Simulation summary

PtAs (P63/mmc, No. 194)
functional: TM
atomic volume: 17.4 Å³/atom